DFT results

1. hydroxylated hexagonal La2O3(0001) (10.0 OH/nm²), Zr atom (in C6H17N2OZr; bonded to 2 N and O, and to 2 O of the surface) of the adsorbed product of the step O-Zr(NEtMe)3* + H2O → O-Zr(NEtMe)2(OH)* + HNEtMe (earlier: Zr(NEtMe)4 binds at O-H and loses NEtMe as HNEtMe), coverage = 0.83/nm2: r2SCAN+rVV10 (remark: one of several forms of this termination; the surface is metastable, as it has a lower form; the product may have lower forms) shortest bond length Zr-N 2.11 Å, longest bond length Zr-N 2.15 Å, bond length Zr-O 2.12 Å, shortest bond length Zr-O (to the surface) 1.91 Å, longest bond length Zr-O (to the surface) 2.19 Å, height above the adsorbate-free surface's top heavy atom 1.3 Å